Computed values

Crystal  Symmetry  Case  Theory  Remark  Relative energy vs. the Pm ordering with 67% heteroatomic pairs [meV atom⁻¹]
Ag8Al3Ga3  Pm  Pm order with 29% unlike pairs  DFT (LDA)  doubtful: it includes the strain energy of another functional's geometry  -4.963